| formula | symmetry | functional | result |
|---|---|---|---|
| As<sub>3</sub>Li<sub>4</sub>PSe<sub>8</sub> | Cm, no. 8 | DFT (PBEsol) | mean distance from As to its 3 nearest neighbours 2.504 Å; mean distance from P to its 3 nearest neighbours 2.353 Å |
| AsPS<sub>4</sub>Sb<sub>4</sub> | Cm, no. 8 | DFT (PBEsol) | mean distance from As to its 3 nearest neighbours 2.576 Å; mean distance from P to its 3 nearest neighbours 2.527 Å |
| AsS<sub>3</sub>Sb | Pmn2<sub>1</sub>, no. 31 | PBE+D3(BJ) | mean distance from As to its 3 nearest neighbours 2.411 Å |